We ran PET-OMat-S (machine-learned potential) on ordered Hf0.5Zr0.5O2 (No. 88) and found that its volume is 11.4 Å³/atom. We ran r2SCAN on a free-standing 2D crystal of NbHf3Se8 and found that its density of states within about 0.2 eV of the Fermi level is 0.399 states/eV per atom.